formula & symmetry & case & functional & remark & site-exchange energy for two neighboring atoms [eV] \\
\hline
Sr$_2$TaO$_3$N & Cmcm & interchange of one Sr atom and one Ta atom, charge: 0 & r2SCAN meta-GGA & - & 5.52 \\
Y$_3$ScO$_6$ & Ia-3 & interchange of one Sc atom and one Y atom, charge: 0 & r2SCAN meta-GGA & - & -0.05 \\
Heusler Ni$_2$ZnGe & - & interchange of one Ge atom and one Zn atom, charge: 0 & r2SCAN meta-GGA & - & 0.18 \\
4H-gallium selenide & - & interchange of one Ga atom and one Se atom, charge: 0 & r2SCAN+rVV10 & - & 3.86 \\
LiNbO3-type ZnSnO3 & R3c & Sn and Zn on each other's sites, charge: 0 & r2SCAN meta-GGA & - & 0.50 \\
inverse Heusler Fe$_2$CoGe & - & interchange of one Co atom and one Fe atom, charge: 0 & r2SCAN meta-GGA & - & -0.26 \\
quartz-type boron phosphate & - & interchange of one O atom and one P atom, charge: 0 & r2SCAN meta-GGA & ends as another defect, in which an exchanged atom lies far from the site that it was given & 14.20 \\
ordered In$_{0.5}$Ga$_{1.5}$O$_3$ & Cm & interchange of one Ga atom and one In atom, charge: 0 & r2SCAN meta-GGA & - & 0.17 \\